ScCsS2 [P63/mmc], (11-20) surface plane, thickness t = 3.8 Å; HISS; E_vac − E_CBM 1.58 eV